Simulation summary

MgCaSrAsSb (Cmc21), (110) surface plane, 8.7 Å thick film by HISS (remark: doubtful: it includes the strain energy of another functional's geometry) → specific surface energy 0.91 J/m^2